## CsRbPdSe2 (C2/m), C2/m chemical order, 36% hetero-pairs
DFT (LDA) results
remark: doubtful: it includes the strain energy of another functional's geometry
total energy minus that of the C2/m configuration in which 71% of pairs are unlike: -3.851 meV per atom